Calculated properties

Q: What does DD-RSH-CAM, as a correction to r2SCAN+rVV10 give for a (1 0 0) slab of cristobalite-type BAsO4 [I-4]?
A: The ionisation energy by DD-RSH-CAM is 13.08 eV and the electron affinity by DD-RSH-CAM is 3.61 eV.

Q: What does DD-RSH-CAM, as a correction to r2SCAN+rVV10 give for the (100) surface of NaSbF6 [Fm-3m]?
A: The ionisation energy by DD-RSH-CAM is 15.88 eV and the electron affinity by DD-RSH-CAM is 2.15 eV.

Q: What does DD-RSH-CAM, as a correction to r2SCAN+rVV10 give for the (10-11) surface of Sr3V2O8 [R-3m] (remark: about 2.0 eV more on a face of like energy; the crystal distorts in a learned potential)?
A: The ionisation energy by DD-RSH-CAM is 6.98 eV and the electron affinity by DD-RSH-CAM is -0.15 eV.

Q: What does DD-RSH-CAM, as a correction to r2SCAN+rVV10 give for a (0 1 0) slab of TbSeO3Br [Pnma] (remark: 4f levels left out)?
A: The ionisation energy by DD-RSH-CAM is 8.85 eV and the electron affinity by DD-RSH-CAM is 1.82 eV.

Task: estimate the DD-RSH-CAM, as a correction to r2SCAN+rVV10 result for a (1 1 0) slab of Ga2ZnGeN4 [Pmn21].
Answer: ionisation energy by DD-RSH-CAM 6.81 eV and electron affinity by DD-RSH-CAM 2.90 eV

Task: estimate the DD-RSH-CAM, as a correction to r2SCAN+rVV10 result for a (0 1 0) slab of AlSb3O6 [Cmc21] (remark: the crystal distorts in a learned potential).
Answer: ionisation energy by DD-RSH-CAM 7.25 eV and electron affinity by DD-RSH-CAM 2.32 eV

Q: What does DD-RSH-CAM, as a correction to r2SCAN+rVV10 give for a (0 0 1) slab of CdAg2SiTe4 [I-42m]?
A: The ionisation energy by DD-RSH-CAM is 5.13 eV and the electron affinity by DD-RSH-CAM is 3.81 eV.

Task: estimate the DD-RSH-CAM, as a correction to r2SCAN+rVV10 result for a (0 0 1) slab of MoBa2O5 [Pnma] (remark: about 0.9 eV more on a face of like energy).
Answer: ionisation energy by DD-RSH-CAM 5.31 eV and electron affinity by DD-RSH-CAM 0.76 eV